[DFT (r2SCAN)] a-InGaZnO4 model prepared by cooling at 270 K/ps, O vacancy (charge +1; the missing O was bonded to 1 In, 1 Ga and 1 Zn; nearest metals Zn at 1.7 Å, Ga at 2.1 Å, In at 2.5 Å, Ga at 3.2 Å and Ga at 3.5 Å) (remark: not checked against measurements; a learned potential made the glass; this form is never the stable one in HSE06): RMS field spread σ_B of the whole In, Ga and H EPR hyperfine pattern about its center of gravity = 44.0 mT, standard deviation of the full EPR spectrum due to In, Ga and H hyperfine splittings excluding the largest-contributing nucleus = 14.0 mT, spin participation ratio (as a fraction of a cell of about 170 atoms) = 0.054
[DFT (PBEsol)] perovskite SrTiO3/CaHfO3 (111) superlattice, 2 and 2 cation planes in turn, stress-free, space group R3, pseudocubic axes a ≤ b ≤ c (remark: not checked against measurements; the cell is polar, so this may be a frozen ferroelectric's response; omits the quantum motion that keeps real SrTiO3 non-polar): ionic polarization calculated from formal charges = 29.8 μC/cm2
[PBE0-D3(BJ)/SMD//B3LYP-D4] P-O bond-breaking step in PSG wet etching by aqueous HF (cluster model PO(OH)2-OPO(OH)2), associative pathway, 3 additional explicit waters, etchant concentration 1 mol/L (remark: this method missed its lab check): overall free-energy barrier ΔG‡ (25 °C, largest climb from the reactants or any earlier minimum) = 89.0 kJ/mol, log10 of the Eyring rate constant per bond (s⁻¹) at 25 °C and 1 M etchant = -2.8
[r²SCAN + defect scattering theory] NiAl (space group Pm-3m), fluorine displaced off-center from the nickel lattice site (remark: not checked against measurements): Δρ_0/c in the dilute limit = 10.7 μΩ cm per at.%
[harmonic transition-state theory on rev-vdW-DF2] reaction Co(cyclo[CCHCHCHCH])(Cp)* → Co(Cp)* + cyclo[CCHCHCHCH]* on Co(0001) (remark: this method missed its lab check on barriers; the saddle has no imaginary mode on a rigid slab): log10 of the forward rate constant in s⁻¹ at 200 °C = 4.9, log10 of the forward rate constant in s⁻¹ at 300 °C = 6.3, log10 of the forward rate constant in s⁻¹ at 400 °C = 7.4, log10(k_rev/s⁻¹) at 300 °C, per site at unit coverages = 11.3
[r²SCAN+rVV10//rev-vdW-DF2] CF2O(ads) on Cu(111) (remark: the same calculation in rev-vdW-DF2 missed its lab check on binding energies): adsorption free energy in the harmonic approximation at 200 °C and 10 Pa = 0.81 eV, adsorption free energy in the harmonic approximation at 300 °C and 10 Pa = 1.02 eV, adsorption free energy in the harmonic approximation at 400 °C and 10 Pa = 1.22 eV
[hybrid DFT (HSE06)] polar orthorhombic (Pca21) HfO2 with Ce on 37.5% of the cation sites, σ = 0, Hf20Ce12O64 SQS (one configuration), monodomain, direction 1 = longest axis, direction 3 = +P defined from the fluorite structure (remark: not checked against measurements; the polar phase is strongly distorted): elastic stiffness C11 = 271 GPa, elastic stiffness C22 = 392 GPa, elastic stiffness C33 = 394 GPa, elastic stiffness C23 = 141 GPa, elastic stiffness C13 = 91 GPa, elastic stiffness C12 = 111 GPa
[DFT (LDA)] anatase-type TiO2 with Sn occupying 5 of the Ti sites in 8 formula units, P2, one SQS, σ_ij = 0 (remark: not checked against measurements): calculated band gap = 2.97 eV
[transition-state theory on ωB97M(2)//PBE0-D3(BJ)] the gas-phase reaction Ge(iPr)4 → GeH(iPr)3 + propene (remark: not checked against measurements): decadic logarithm of k∞ in s⁻¹ at a temperature of 200 °C = -28.7, decadic logarithm of k∞ in s⁻¹ at a temperature of 300 °C = -21.2, decadic logarithm of k∞ in s⁻¹ at a temperature of 400 °C = -15.9
[PBEsol ΔSCF on r²SCAN geometries] HfZrO4 (space group Pc), W on Hf's site next to a vacancy of Hf, polar orthorhombic phase, Hf and Zr in alternate (001) planes, charge -2, atom: O with 1 W at 1.77 Å and 1 Zr at 2.29 Å, 1.8 Å from the defect (remark: such values missed their lab check): O 1s XPS chemical shift vs. the equivalent site in the defect-free crystal = 0.64 eV, O 1s XPS chemical shift vs. the mean of all oxygen sites in the defect-free crystal = 0.41 eV
[optB88-vdW//rev-vdW-DF2] reaction MoOF4(g) + 1/2 (CH3)2NNH2(g) → Mo(s) + CO(g) + 1/2 N2(g) + 4 HF(g) (remark: this method missed its lab check, putting depositions too far uphill): ΔE_elec of reaction = 3.37 eV, free energy of reaction, ΔG_r, at 200 °C and a partial pressure of 1 bar for each gas = 0.45 eV, free energy of reaction, ΔG_r, at 300 °C and a partial pressure of 1 bar for each gas = -0.11 eV, free energy of reaction, ΔG_r, at 400 °C and a partial pressure of 1 bar for each gas = -0.67 eV
[r²SCAN+rVV10] fluorinated monoclinic HfO2(-111), with 18.3 F per nm², ligand transfer F* + Zn(CH3)2 → CH3* + ZnF(CH3), which hands CH3 to a top Hf atom (originally bonded to 5 F and 3 O), 1.31 nm² cell (remark: the starting site has a lower form; the surface is metastable, as it has a lower form): new carbon–hafnium bond length in the product = 2.19 Å
[HSE06 + Boltzmann transport with a constant mean free path] Ta2V3Si (space group P63/mmc), crystal structure from r2SCAN (remark: the same calculation in r2SCAN missed its lab check): Hall carrier density at 295 K from the absolute value of the average Hall coefficient = 4.68 ×10²² cm⁻³, Hall mobility per nm of mean free path at 295 K = 0.960 cm² V⁻¹ s⁻¹
[DFT (PBEsol)] Si at the Σ9 (221)[1-10] symmetric tilt grain boundary in fcc Ir, 1.13 solute atoms per nm² (remark: the same calculation in r2SCAN missed its lab check): solute segregation energy from its most stable site in bulk Ir to the most favourable segregation site (negative for exothermic segregation) = -0.59 eV
[r²SCAN + Landauer transport] Σ11 (332)[1-10] symmetric tilt grain boundary in CsCl-type IrAl (remark: this method missed its lab check on pure metals' clean boundaries; may not be converged): RA product = 13.0 fΩ m², average electron reflection coefficient = 80.1 %, specific Landauer conductance (per unit area) = 0.06162 ×10¹⁵ S/m²
[r²SCAN on r²SCAN+rVV10 geometries] Si(100)-(2×1):H,OH with one of each on every dimer and all OH along the same edge of the row, surface Si atom (bonded to H and 2 Si, and to C of the adsorbate; 1.5 Å below the adsorbate-free surface's top heavy atom) beside reacted hexafluorobutadiene (split into C4F5 (on Si) and F (on Si)), at a coverage of 0.85/nm² (remark: other products may be lower): ground-state partial charge on Si from Bader analysis = 1.29 e, Si Bader charge (core-hole state, incl. hole charge) = 0.10 e